Simulation summary

compound, symmetry, case, method, ΔHf [eV per atom]
V3Al, P4/mmm, -, DFT (PBEsol), -0.2
Zr3NbS8, R-3m, "sheet, 1 layer", rVV10, -1.4